Simulation summary

When substitutional Ga at the Nb site 1.2 Å below the Si-terminated NbSi<sub>2</sub>(10-12) surface is calculated with rev-vdW-DF2 (remark: this method missed its lab check on pure metals), the substitution energy (Ga taken from gaseous GaH3 minus 3/2 H2, Nb returned to solid Nb) is 0.18 eV and the segregation energy (from the like site 4.1 Å deep, negative if this site is favored) is -2.17 eV.
We ran r²SCAN on the Ti-O pair (Ti<sub>Hf</sub>–O<sub>i</sub>) in monoclinic HfO<sub>2</sub> (in the q = +2 charge state) (remark: such values missed their lab check, which had only other elements; the frozen core may make Hf's shifts 10 to 20% too large) and found that its initial-state Hf 4f binding-energy shift from the perfect crystal (one atom 3.1 Å from the defect's centre) is 0.58 eV, its initial-state Hf 4f binding-energy shift from the perfect crystal (one atom 3.3 Å from the defect's centre) is 0.62 eV, its initial-state Hf 4f binding-energy shift from the perfect crystal (one atom 3.5 Å from the defect's centre) is 0.63 eV and its initial-state Hf 4f binding-energy shift from the perfect crystal (one atom 3.7 Å from the defect's centre) is 0.41 eV.
We ran r²SCAN on substitutional O on the N site (O<sub>N</sub>) in β-Si<sub>3</sub>N<sub>4</sub> (P6<sub>3</sub>/m) (charge +1, C3h symmetry, atom: the defect's O, with 3 Si as neighbours) and found that its single-atom (Einstein) wavenumber (stiffest axis, with all other atoms held) is 606 cm-1, its single-atom (Einstein) wavenumber (middle axis, with all other atoms held) is 605 cm-1 and its single-atom (Einstein) wavenumber (softest axis, with all other atoms held) is 413 cm-1.
When the reaction OH* + BuSH → SBu* + H2O (BuSH = butanethiol) on a-InGaZnO<sub>4</sub> (6.9 OH/nm²) (lateral cell area: 1.16 nm²) is calculated with r²SCAN+rVV10 (remark: one patch of a glass that a learned potential made; the slab has a lower form), the length of the new Ga-S bond in the product is 2.77 Å.